First-principles data

When CaLaCoPtO6 (Pc) (wavelength: 193) is calculated with HSE06 with independent particles, the absorption coefficient α at λ = 193 nm from the HSE06 band structure is 73.92 per μm and the electronic dielectric constant ε_∞ (HSE06, IPA) is 5.96.
We ran r2SCAN meta-GGA on SnAs2 (C2/m) (remark: without spin-orbit coupling) and found that its calculated electronic band gap is 0.00 eV.
When AsBi₂I₃STe₂ (P3m1, #156) is calculated with HSE06 with spin-orbit coupling, the HSE06 band gap including spin-orbit coupling is 0.27 eV, the HSE06 spin splitting at the valence band maximum is 136 meV, the HSE06 spin-splitting energy ΔE at the CBM is 417 meV, the CBM k-linear spin-splitting strength (HSE06+SOC) is 2.54 eV Å, the Rashba character of the spin texture around the conduction band minimum in HSE06 is 100 % and the HSE06 single-axis weight of the spin polarisation at the bottom of the conduction band is 50 %.
We ran Boltzmann equation in the hybrid HSE06 on C₂CsKPd (C2/m, #12) (temperature: 300) and found that its direction-averaged lattice thermal conductivity κ_lat at 300 K from the HSE06 phonon BTE is 3.66 W m⁻¹ K⁻¹, its lattice thermal conductivity along the least conductive direction at 300 K (BTE, HSE06) is 0.86 W m⁻¹ K⁻¹, its κ_L,max/κ_L,min at 300 K (HSE06, BTE) is 10.71, its HSE06-BTE average phonon linewidth normalized by frequency at 300 K is 4.39 % and its off-diagonal share of the lattice thermal conductivity at 300 K in an HSE06 BTE calculation is 8.32 %.
When the (11-20) surface of CrB2 (P63/mmc) (no spin) is calculated with r2SCAN meta-GGA, the specific surface energy is 3.00 J/m2.
We ran r2SCAN meta-GGA on the (01-12) surface of Be2(BO3)F (R32) and found that its specific surface energy is 0.82 J/m2.
We ran HSE06 hybrid DFT on CaNbO₄Ta (Pma2, #28) (temperature: 300) and found that its HSE06 lattice thermal conductivity κ_lat in the c direction at 300 K from the phonon Boltzmann equation is 34.72 W m⁻¹ K⁻¹.
We ran r2SCAN meta-GGA on the (210) face of Cs₂INO₃ (Pnma, #62) and found that its specific surface energy is 0.14 J/m2.